With r²SCAN, quasi-harmonic to first order, we obtain for tetragonal Ta₅Mo (P4/mmm) a mean linear thermal expansion coefficient at 300 K from r2SCAN of 6.4 ppm/°C, a r²SCAN mean coefficient of linear thermal expansion (CLTE) between 300 and 1000 K of 6.7 ppm/°C, an average Grüneisen parameter at 300 K (r2SCAN) of 1.73 and a r2SCAN thermal pressure coefficient at 300 K of 4.03 MPa/K.
With strained cells' stresses (r²SCAN+rVV10), we obtain for rhombohedral ZnGaPS (R3m) (temperature: 600, bands: hse06, carriers: electrons, doping: 19) a longitudinal elastic stiffness given to AMSET of 147 GPa.
Calculations on trigonal BaBi₂O₆ (P3̄1m) with Boltzmann equation in r²SCAN yield a wave-like tunneling fraction of the lattice thermal conductivity at 300 K from the Boltzmann transport equation with r2SCAN of 3.36 %, a κL,max/κL,min at 300 K (r2SCAN, BTE) of 1.89, a 300 K lattice thermal conductivity (LTC) in the lowest-κ direction from r2SCAN Boltzmann transport calculations of 2.62 W/m·K, a mean relative phonon linewidth at 300 K (BTE, r2SCAN) of 1.47 %, an average κL at 300 K (BTE, r2SCAN) of 4.17 W/m·K and a r²SCAN κl,avg at T = 300 K and grain size d = 20 nm of 2.01 W/m·K.
Calculations on hexagonal Sc₂RuAl₃ (P6₃/mmc) with r²SCAN, from the optical spectrum yield a plasma frequency ωp of the free electrons of 2.37 eV.